{"compound": "a parallel bilayer of BN in Ab Bc stacking", "system": "under a vertical pressure of 8 GPa, sites lettered from the bottom, anions in capitals", "method": "rev-vdW-DF2", "remark": "not checked against measurements", "energy of the valence band top measured from the vacuum level above [eV]": -5.794, "CBM energy referenced to the top-surface vacuum level [eV]": -1.496}
{"compound": "gaseous Br2", "system": "name: bromine", "method": "CCSD(T)//ωB97X-D3(BJ)", "remark": "not checked against measurements", "vertical EA [eV]": 1.27, "adiabatic EA [eV]": 2.53, "anion vertical electron detachment energy (VEDE) [eV]": 3.52}
{"compound": "Rh8Zn5B4", "space_group": "Cmmm, orthorhombic", "system": "geometry optimized at the r²SCAN level, axis convention c < a < b", "method": "r2SCAN with spin–orbit coupling", "a-axis ρ₀λ figure of merit in the constant-mean-free-path approximation [×10⁻¹⁶ Ω m²]": 21.3, "ρλ along the b axis at constant λ [×10⁻¹⁶ Ω m²]": 34.4, "ρ₀λ product along c (constant mean free path approximation) [×10⁻¹⁶ Ω m²]": 12.2, "resistivity × mean free path (constant MFP, based on direction-averaged conductivity) [×10⁻¹⁶ Ω m²]": 19.0}
{"compound": "polar orthorhombic (Pca21) HfO2 with Y on 12.5% of the cation sites, Ti on 6.25% of the cation sites and compensating vacancies on 3.12% of the O sites", "system": "stress-free, one quasi-random Hf26Y4Ti2O62 cell, single domain, axis 1 the long one and 3 along the polarization as counted from fluorite", "method": "LDA", "remark": "not checked against measurements; the polar phase is strongly distorted", "piezoelectric stress coefficient e33 [C/m2]": -0.65, "piezoelectric stress coefficient e31 [C/m2]": -0.31, "piezoelectric stress coefficient e32 [C/m2]": -0.56, "piezoelectric stress coefficient e15 [C/m2]": 0.09, "piezoelectric stress coefficient e24 [C/m2]": 0.79}